Calculated properties

r²SCAN+rVV10 predicts that CsHg2F7 (Cmmm) has a formation energy from the elements of -1.67 eV per atom.
r²SCAN+rVV10 predicts that the (100) surface of defect chalcopyrite CdGa2Se4 (I-4) (ending in Se over Se and CdGa2, from the bulk band edges) has an electron affinity of 4.82 eV.